{"compound": "rhombohedral GeSc₂Se", "space_group": "R3̄m", "system": "neutral interstitial B atom, 28-atom cell, μi = μi(pure element)", "method": "r²SCAN", "defect formation energy [eV]": 1.02}